Calculated properties

r2SCAN+rVV10 run on an α-In2Se3-type monolayer of In2Se3, in a form with sixfold metals and the middle anion centred (AbCaB), on the polar form's lattice (remark: not checked against measurements) finished: energy measured from that of the polar configuration = 88.73 meV per 5-atom cell
PBEsol run on an α-In2Se3-type monolayer of In2S3, at +4% biaxial strain, in a form with sixfold metals and the middle anion moved towards a lower metal, on the polar form's lattice (remark: not checked against measurements) finished: energy measured from that of the polar configuration = 76.95 meV per 5-atom cell
PBEsol run on α-In2Se3-structured Ga2S3 single layer, at +1% biaxial strain, in a form with sixfold metals and the middle anion centred (AbCaB), on the polar form's lattice (remark: not checked against measurements) finished: energy measured from that of the polar configuration = 384.52 meV per 5-atom cell
HSE06 on r2SCAN+rVV10 geometries run on α-In2Se3-structured Ga2Se3 single layer, at +4% biaxial strain, in a form with sixfold metals and the middle anion centred (AbCaB), on the polar form's lattice (remark: not checked against measurements) finished: energy measured from that of the polar configuration = 707.25 meV per 5-atom cell